| compound | case | method | remark | ΔH(298 K) of reaction [eV] |
|---|---|---|---|---|
| reaction WCl6(g) + 3 chd(g) → W(s) + 3 C6H6(g) + 6 HCl(g) | chd: 1,3-cyclohexadiene | ωB97M-V with measured sublimation enthalpies | this method missed its lab check | -1.23 |